[HSE06] Li2EuGeS4(100) surface in I-42m, 16.2 Å film: largest atomic spin magnetic moment = 6.941 μ_B
[r2SCAN+D3(BJ)-ATM] TlTaSe3 in Pnma: mean atomic volume = 26 Å^3/atom
[WC] Ba2CuZn in P6_3/mmc (remark: without LO-TO splitting): highest Γ-point phonon frequency = 169 cm^-1
[HSE12] Ni4CuAl5 in P4/mmm, (110) surface, 8.2 Å film (remark: doubtful: it includes the strain energy of another functional's geometry): surface energy σ = 1.7 J m⁻²